Simulation summary

crystal; space group; method; formation energy from the elements [eV/atom]; measured
rock-salt hafnium nitride; Fm-3m, No. 225; RPBE+SOC; -1.46; formation enthalpy = -369.4 kJ/mol (NaCl type)
Cu2 In1 O4 Sc1; P-3m1, No. 164; SevenNet-l3i5 (machine-learned potential); -1.76; -